DFT results

1. tetragonal ScSi2NbO8 (No. 119), neutral Nb on the Si site (site 1 of 2), relative to the pure elements, supercell of 36 atoms: PET-OMat-S (machine-learned potential) formation energy E_f 2.62 eV
2. triclinic ordered WGe0.8Si1.2 (No. 1), neutral Ge monovacancy (site 2 of 4), periodic cell with 30 atoms: PBEsol mean density of states in a window of roughly ±0.4 eV centred on E_F 0.323 states/eV per atom